Computed values

tetragonal ordered CuIn<sub>0.5</sub>Ga<sub>0.5</sub> [P4/mmm], with the lattice vectors of Ir<sub>2</sub>InGa by PBEsol (remark: without LO-TO splitting) → highest phonon wavenumber at q = 0 (without LO–TO splitting) 168 cm-1
AgInCl3Br [P1] by r2SCAN (remark: without LO-TO splitting) → highest phonon wavenumber at q = 0 (without LO–TO splitting) 311 cm-1
monoclinic Zr<sub>4</sub>Ti<sub>2</sub>B<sub>3</sub>C [C2], with the lattice vectors of Hf<sub>2</sub>Zr<sub>4</sub>B<sub>3</sub>C by r2SCAN (remark: without LO-TO splitting) → highest phonon wavenumber at q = 0 (without LO–TO splitting) 538 cm-1
yttrium copper tin sulfide (YCuSnS3) [P2_1/m] by PET-OMAD-S (machine-learned potential) (remark: without LO-TO splitting) → highest phonon wavenumber at q = 0 (without LO–TO splitting) 298 cm-1
hexagonal AuBa [P6<sub>3</sub>/mmc] by HSE06 (remark: without LO-TO splitting) → highest phonon wavenumber at q = 0 (without LO–TO splitting) 132 cm-1
hexagonal Al<sub>2</sub>PdPtZr<sub>2</sub> [P-6m2] by PET-OMAD-S (machine-learned potential) (remark: without LO-TO splitting) → highest phonon wavenumber at q = 0 (without LO–TO splitting) 325 cm-1
Mg3Zn2O5 [Immm], at 2 GPa by PBEsol (remark: without LO-TO splitting) → highest phonon wavenumber at q = 0 (without LO–TO splitting) 589 cm-1
InGa2PBi2 [I-4m2] by PBEsol (remark: without LO-TO splitting) → highest phonon wavenumber at q = 0 (without LO–TO splitting) 283 cm-1